Simulation summary

We ran r²SCAN shifted to the HSE06 gap on Ho6WO12 [R-3] (remark: 4f levels left out) and found that its direct absorption edge (α = 1 μm⁻¹) is 4.51 eV, its calculated offset of the absorption onset above the band gap is 0.07 eV, its direct absorption edge (α = 10 μm⁻¹) is 5.09 eV, its direct optical absorption coefficient α at λ = 589 nm is 0.00 per μm and its ideal solar cell efficiency η (thickness L = 0.5 μm, direct absorption) is 0.0 %. When AgMg2Pd3 [P-3m1] is calculated with DFT-r2SCAN, the bare intraband plasma frequency ħω_p is 5.46 eV, the lowest principal unscreened plasma frequency is 4.86 eV, the quasi-static Q_LSPR (−ε1/ε2) at 633 nm is 0.61, the opaque-surface solar absorptance α_sol is 31 %, the visible light transmittance of a 10 nm film is 33 % and the hyperbolic bandwidth is 0.00 eV.